First-principles data

P_Ti at the coincidence-site interface between C54 TiSi2(001) and bilayer graphene, solute density 1 per 0.59 nm², commensurate at 1:4 surface cells, rotated through 0.1°, graphene lattice strained by -2.8% and -3.4%, axes labelled so a < b < c by r²SCAN+rVV10 (remark: not checked against measurements; an idealized interface, with no sites tried inside the graphene; the solute relaxes over 1 Å off that site) => energy of the solute at its most stable segregation site minus that on a substitutional site in bulk TiSi2 -3.20 eV
amorphous oxide with a metal composition of In:Ga:Zn = 1:4:1, Ga atom (bonded to 5 O; to 6 O without the defect; 2.36 Å from the defect) at an O vacancy (charge 0; the missing O was bonded to 1 In, 1 Ga and 2 Zn; nearest metals Zn at 1.7 Å, In at 1.7 Å, Zn at 1.8 Å, Ga at 2.4 Å and Ga at 3.6 Å) by r2SCAN meta-GGA (remark: not checked against measurements; a learned potential made the glass; with the core hole its sign may differ) => initial-state gallium 1s core-electron binding energy minus its mean value in the film without defects 0.61 eV, initial-state Ga 1s core-level shift (CLS) from the same atom's binding energy in the pristine structure 0.26 eV
HfSi2 (hafnium disilicide) (Cmcm, no. 63), freestanding 3.16 nm thick membrane with (010) surface orientation, made, 21-atomic-layer slab, both surfaces Si-terminated, unrelaxed spacing of 2.10 Å to the subsurface Hf layer, T = 300 K, transport along [001] by RPBE on rescaled r²SCAN geometries (remark: not checked against measurements) => conductance per unit width in the ballistic limit (Fermi energy shifted by -0.2 eV) 17.9 G₀/nm, conductance per unit width in the ballistic limit (Fermi energy shifted by -0.1 eV) 17.4 G₀/nm, conductance per unit width in the ballistic limit (Fermi energy shifted by +0.1 eV) 17.8 G₀/nm, conductance per unit width in the ballistic limit (Fermi energy shifted by +0.2 eV) 19.8 G₀/nm
gaseous TeMe(NHtBu), name: (tert-butylamido)(methyl)tellurium by binary-encounter-Bethe (BEB) theory on Hartree-Fock orbitals with an ωB97M-V threshold (remark: not checked against measurements) => electron energy E_max at peak ionization cross section 69 eV
amorphous oxide with a metal composition of In:Ga:Zn = 1:2:1, Zn atom (bonded to 4 O; 2.70 Å from the defect) at an O vacancy holding one H (charge -1; as H on metal; the missing O was bonded to 1 In and 2 Ga; nearest metals Ga at 1.9 Å, In at 2.0 Å, Ga at 2.5 Å, Zn at 2.7 Å and In at 3.1 Å) by HSE06 on r²SCAN geometries (remark: such values missed their lab check; a learned potential made the glass; metals trap two of the electrons, and in HSE06 such forms are almost never as stable as charge +1; includes a lasting rearrangement of the glass) => zinc-67 quadrupolar coupling C_Q 13.2 MHz
Nb2O5 glass, reaction Nb-O + HF → Nb-F + H-O of one molecule with one Nb-O bond, before the molecule arrives at one representative 1.9 Å Nb–O bond, attacked Nb coordinated by 6 O, leaving O by 3 Nb at 106° and 131° to that bond by r²SCAN+rVV10 (remark: a learned potential made the glass) => net Bader charge of the niobium atom under attack 2.82 e, partial charge (Bader) on the leaving O -1.20 e
amorphous SiO2 surface with 4.1 OH groups per nm², band of the antisymmetric deformation of CH3 bonded to Si (4 modes per cell) at the reacting site after the step O-H* + SiMe3(OEt) → O-SiMe2(OEt)* + CH4, computational cell 1.5 nm² in area by rev-vdW-DF2 (remark: not checked against measurements; one small patch, and a learned potential made the glass; the product may have lower forms) => IR band intensity per simulation cell (electric field along the surface normal) 5.9 km/mol
HfO2 (Pca21), N on O's site, on the O site with 3 Hf neighbours at a mean 2.10 Å, net spin 0 μB at charge +3 and 1 μB at charge +2 by HISS (remark: it has rearranged away from the named sites; a lower electronic state was found; the carrier changes its orbital on the way; one vibration describes it poorly; such barriers missed their lab check, and real ones can be far lower) => Marcus electron-capture barrier, q = +3 0.15 eV, hole capture barrier E_b (classical, CCD, initial charge state q = +2) 0.15 eV, Marcus barrier for hole capture in charge state +2 0.14 eV
pristine tetragonal W2N (001), isostructural with β-Mo2N, ordered monolayer of the thiol C10H5F17S (R-SH → RS* + ½ H2, R = 1H,1H,2H,2H-perfluorodecyl), 2.73 molecules per square nanometre, with 1 in the computational cell by rev-vdW-DF2 (remark: this kind of calculation missed its lab check) => coating thickness t (highest atom of the surface before coating to highest atom of the monolayer, H ignored) 11.8 angstrom
ordered Mg0.25Zn0.75Se (P-43m, no. 215), In incorporated on the Zn sublattice, atomically ordered alloy, each species in equilibrium with its pure elemental phase by HSE06 hybrid DFT (remark: not checked against measurements) => formation energy with the Fermi level at midgap 0.44 eV, most stable charge state with the Fermi level at midgap 1 e, formation energy in the +1 charge state with the Fermi level at the valence band maximum -0.88 eV
zirconium solute at the Σ7 CSL symmetric tilt boundary (321)[-111] in fcc copper, A = 0.96 nm² per solute by r2SCAN meta-GGA (remark: this method missed its lab check) => minimum segregation energy over all sites, relative to a substitutional site in bulk Cu (negative if bound) -1.26 eV
Nb3Al (triniobium aluminide) (Pm-3n, no. 223), isolated [110] nanowire with a diameter of 0.58 nm, made, 11 atoms/cell, cell formula Al3Nb8, 300 K, I ∥ wire axis by RPBE on rescaled r²SCAN geometries (remark: not checked against measurements; partly reconstructed from the ideal cut; functionals differ widely on its moments; very sensitive to the Fermi level) => Sharvin conductance at a Fermi-level offset of -0.2 eV 0.969 G₀, Sharvin conductance at a Fermi-level offset of -0.1 eV 0.665 G₀, Sharvin conductance at a Fermi-level offset of +0.1 eV 1.42 G₀, Sharvin conductance at a Fermi-level offset of +0.2 eV 1.22 G₀